Calculated properties

PBEsol + non-self-consistent spin-orbit coupling on rescaled r²SCAN geometries predicts that a freestanding 0.44 nm (101) film of ZrAl$_3$ [I4/mmm, no. 139] (D0_23 structure, 9-layer slab, both surfaces Al-terminated, cut plane 0.49 Å above the next Al layer, T = 300 K, current along [010]) (remark: not checked against measurements; the relaxation wasn't fully converged; functionals differ widely on its moments) has a ballistic conductance per unit width at E − E$_F$ = -0.2 eV of 3.48 G₀/nm, a ballistic conductance per unit width at E − E$_F$ = -0.1 eV of 3.05 G₀/nm, a ballistic conductance per unit width at E − E$_F$ = +0.1 eV of 3.70 G₀/nm and a ballistic conductance per unit width at E − E$_F$ = +0.2 eV of 4.36 G₀/nm.